Calculated properties

According to r2SCAN+rVV10, trisilylamine adsorbed on hydroxylated wurtzite ZnO(10-10), with 3.0 terminal OH, 3.0 bridging OH and 3.0 H2O per nm² (coverage 0.75 per nm², intact) (remark: at best metastable, as a reacted form is lower in r2SCAN+rVV10) has a minimum non-bonding separation of adsorbate H from surface Zn of 2.61 Å and a largest change in Si-N bond length on adsorption of 0.010 Å.